Computed values

compound; case; functional; remark; +2/+1 transition energy with respect to the valence-band top of monoclinic HfO2 [eV]; +1/0 transition energy with respect to the valence-band top of monoclinic HfO2 [eV]; 0/-1 transition energy with respect to the valence-band top of monoclinic HfO2 [eV]; -1/-2 transition energy with respect to the valence-band top of monoclinic HfO2 [eV]; -2/-3 transition energy with respect to the valence-band top of monoclinic HfO2 [eV]
defect complex V_O + 2 H near the heterointerface of a monoclinic HfO2(001) film on amorphous SiO2; 5.9 Å into the monoclinic HfO2 from interface 1; HISS; "one site in one model; a metastable level in HSE06; its depth differs with its charge; the same calculation in HSE06 missed its lab check"; 5.87; 3.69; 6.16; 5.85; 6.32